ordered ZnS₀.₆Se₀.₄ (space group Cm)
functional: Stillinger-Weber (force field)
atomic volume: 21 Å³ per atom

HgPBr (space group Cm), -1.5% biaxial strain in the (001) plane
functional: LDA
atomic volume: 25 Å³ per atom